First-principles data

compound  case  method  remark  result
reaction GeF4(OH2)(g) → GeF4(g) + H2O(g)  -  PBE0-D3(BJ)//ωB97X-D3(BJ)  not checked against measurements  bond dissociation energy (BDE) at 0 K 0.28 eV
Si-F acid hydrolysis of Si(SiH3)3-F with H3O⁺ (halogen-etched Si cluster model, aqueous)  1 further explicit water, etchant at 1 mol/L, direct path with no adduct  PBE0-D3(BJ)/SMD//B3LYP-D4  this method missed its lab check; with so few waters the separated reactants lie too high, so the etchant seems too reactive  Gibbs free energy of the reactant complex relative to the separated reactants at 25 °C 30.7 kJ/mol; Gibbs free energy of the product complex relative to the separated reactants at 25 °C 71.7 kJ/mol
hydrogen interstitial in a-Ga2O3  averaged over sites  r2SCAN + transition-state theory  a learned potential made the glass; not checked against measurements; in r2SCAN it would probably ionise first at some sites  log₁₀ Γ (Γ in s⁻¹), minimum-barrier H hop between metal sites, charge -1, T = 100 °C 1.4; log₁₀ Γ (Γ in s⁻¹), minimum-barrier H hop between metal sites, charge -1, T = 250 °C 4.8; log₁₀ Γ (Γ in s⁻¹), minimum-barrier H hop between metal sites, charge -1, T = 400 °C 6.6
three-step thermal Rh ALD (Rh(acac)3 → O2 → NH3) on Rh(111)  doses: 10 Pa for 2 s then 100 Pa for 10 s then 100 Pa for 10 s, with 5 s purges, acac: acetylacetonate  a mean-field microkinetic model on rev-vdW-DF2 (worse than guessing on published processes)  this model missed its lab check; the model has no sink for the precursor's carbon, so any that stays limits growth; no sign that the precursor is stable; the precursor may go on decomposing, so the real window may end far lower; the film may be impure  upper temperature limit of the ALD window (scanned from 50 to 400 °C) 400 °C